Simulation summary

According to DFT-r2SCAN, LiSiBO$_{4}$ (No. 82) (remark: signs depend on the cell's orientation) has a frequency-doubling coefficient d$_{14}$ of -0.44 pm/V and a frequency-doubling coefficient d$_{31}$ of 0.07 pm/V.

At the DFT-r2SCAN level, SiSe (No. 36) (remark: signs depend on the cell's orientation) shows a frequency-doubling coefficient d$_{33}$ of -1350 pm/V, a frequency-doubling coefficient d$_{31}$ of -41.8 pm/V and a frequency-doubling coefficient d$_{32}$ of -10.6 pm/V.

At the DFT-r2SCAN level, La(CO3)F (P-62m) (remark: signs depend on the cell's orientation) shows a frequency-doubling coefficient d$_{11}$ of 0.89 pm/V.

At the DFT-r2SCAN level, Al$_{2}$Sr$_{2}$O$_{5}$ (No. 46) (remark: signs depend on the cell's orientation) shows a frequency-doubling coefficient d$_{33}$ of 0.55 pm/V, a frequency-doubling coefficient d$_{32}$ of -0.31 pm/V and a frequency-doubling coefficient d$_{31}$ of -0.14 pm/V.

According to DFT-r2SCAN, orthorhombic Ga$_{2}$Se$_{3}$ (remark: signs depend on the cell's orientation) has a frequency-doubling coefficient d$_{31}$ of -46.5 pm/V, a frequency-doubling coefficient d$_{32}$ of 36.8 pm/V and a frequency-doubling coefficient d$_{33}$ of -21.6 pm/V.

At the DFT-r2SCAN level, SrBi2Al2O7 (R32) (remark: signs depend on the cell's orientation) shows a frequency-doubling coefficient d$_{11}$ of 4.27 pm/V.

According to DFT-r2SCAN, BaGa2GeSe6 (P1) (remark: signs depend on the cell's orientation) has a frequency-doubling coefficient d$_{11}$ of 35.9 pm/V, a frequency-doubling coefficient d$_{22}$ of 24.4 pm/V, a frequency-doubling coefficient d$_{23}$ of -23.0 pm/V, a frequency-doubling coefficient d$_{16}$ of 21.1 pm/V, a frequency-doubling coefficient d$_{12}$ of -14.8 pm/V and a frequency-doubling coefficient d$_{32}$ of 11.6 pm/V.

At the DFT-r2SCAN level, VCu$_{2}$AgSe$_{4}$ (No. 111) (remark: signs depend on the cell's orientation) shows a frequency-doubling coefficient d$_{14}$ of -1.77 pm/V.

At the DFT-r2SCAN level, Sr$_{3}$As$_{4}$ (No. 43) (remark: signs depend on the cell's orientation) shows a frequency-doubling coefficient d$_{31}$ of 34.2 pm/V, a frequency-doubling coefficient d$_{33}$ of 23.9 pm/V and a frequency-doubling coefficient d$_{32}$ of 19.8 pm/V.

At the DFT-r2SCAN level, Ba7SrTi8O24 (I4mm) (remark: signs depend on the cell's orientation) shows a frequency-doubling coefficient d$_{31}$ of -10.9 pm/V and a frequency-doubling coefficient d$_{33}$ of -9.02 pm/V.

According to DFT-r2SCAN, Ba$_{2}$Te$_{2}$O$_{5}$ (No. 6) (remark: signs depend on the cell's orientation) has a frequency-doubling coefficient d$_{11}$ of -11.6 pm/V, a frequency-doubling coefficient d$_{32}$ of 2.21 pm/V, a frequency-doubling coefficient d$_{33}$ of -1.26 pm/V, a frequency-doubling coefficient d$_{31}$ of -1.10 pm/V, a frequency-doubling coefficient d$_{12}$ of -0.47 pm/V and a frequency-doubling coefficient d$_{13}$ of -0.34 pm/V.

At the DFT-r2SCAN level, stannite InZn$_{2}$CuSe$_{4}$ (remark: signs depend on the cell's orientation) shows a frequency-doubling coefficient d$_{14}$ of 27.8 pm/V.